First-principles data

Within r²SCAN, CuOZr3 [Cmcm, no. 63] is found to have a mean Bader basin volume (Zr) of 16.6 Å³, a mean Bader basin volume (Cu) of 21.7 Å³ and a mean Bader basin volume (O) of 10.6 Å³.
MgO6Sr2Ta [Fm-3m, no. 225] was studied in r²SCAN, where its interband ε2 (0.5 eV) equals 6.7, its interband ε2 (0.75 eV) equals 3.5, its interband ε2 (1 eV) equals 1.1, its interband ε2 (1.25 eV) equals 0.40, its interband ε2 (1.5 eV) equals 0.34 and its interband ε2 (2 eV) equals 0.16.
Within r²SCAN shifted to the HSE06 gap, CaCu2Se4Si [I-42m, no. 121] is found to have a refractive index at 589 nm (across c) of 2.77 and a refractive index at 589 nm (along c) of 2.70.
Mo2NiRh9 [P-1, no. 2] was studied in r²SCAN, where its states at the Fermi level per eV per atom of its element (Mo 4d) equals 0.79, its states at the Fermi level per eV per atom of its element (Ni 3d) equals 0.99 and its states at the Fermi level per eV per atom of its element (Rh 4d) equals 1.02.
Gd2HgO4 [C2/m, no. 12] was studied in r²SCAN, where its nearest neighbours (Hg–O) equals 1.99 Å and its nearest neighbours (Gd–O) equals 2.25 Å.
Within r²SCAN, Sr3Ca [C2/m] is found to have a largest spin moment within a sphere of 0.11 μB.
S2Se3Y4 [C2/m, no. 12] was studied in r²SCAN+rVV10, where its states at the Fermi level per eV per atom of its element (Y 4d) equals 0.63, its states at the Fermi level per eV per atom of its element (Se 4p) equals 0.068 and its states at the Fermi level per eV per atom of its element (S 3p) equals 0.081.
Within r²SCAN, Ba4InZn3 [I4/mmm, no. 139] is found to have an elastic constant (C11) of 45.5 GPa, an elastic constant (C12) of 8.2 GPa, an elastic constant (C13) of 15.4 GPa, an elastic constant (C33) of 39.1 GPa, an elastic constant (C44) of 18.4 GPa and an elastic constant (C66) of 12.2 GPa.
Within r²SCAN+rVV10, Nb2S [P4/nmm, no. 129] is found to have a mean Bader basin volume (Nb) of 16.0 Å³ and a mean Bader basin volume (S) of 19.5 Å³.
Within r²SCAN+rVV10, P12Sn3Sr14 [R3, no. 146] is found to have an energy above hull of 0.0 meV/atom, a cohesive energy of 3.95 eV/atom, a density of 4.07 g/cm³ and a formation energy with spin-orbit coupling of -1.182 eV/atom.
Within r²SCAN, Au3Sb [Pm-3m] is found to have a permittivity at 633 nm (ε1) of -12 and a permittivity at 633 nm (ε2) of 24.
SrMo2O4(PO4)2 [P21/c] was studied in r²SCAN, where its mean Bader charge (Sr) equals 1.74 e, its mean Bader charge (Mo) equals 2.88 e, its mean Bader charge (P) equals 3.89 e and its mean Bader charge (O) equals -1.27 e.
Within r²SCAN, AcCs3O8Ta2 [P-3m1, no. 164] is found to have a formation energy of -2.9 eV/atom.
Within r²SCAN+rVV10, bismuth phosphide [C2/m, no. 12] is found to have a states at the Fermi level of 0.13 per eV per atom.
I6In2KPm [R3, no. 146] was studied in r²SCAN+rVV10 shifted to the HSE06 gap, where its refractive index at 589 nm (across c) equals 2.31 and its refractive index at 589 nm (along c) equals 2.22.
ordered Zr0.5Ti0.5Mn2 [R3m, no. 160] was studied in r²SCAN, where its net magnetic moment equals 0.7 μB/atom.